DFT results

With r2SCAN+U+rVV10, we obtain for Na2MnI2Br2 (Cmmm) a Mn spin moment magnitude (with SOC) of 4.58 μ_B.
Calculations on K3Pu3SbSe8 (R-3m) with r2SCAN+rVV10 yield a Pu spin moment magnitude (with SOC) of 4.43 μ_B and a total ms (with SOC) of 13.56 μB per formula unit.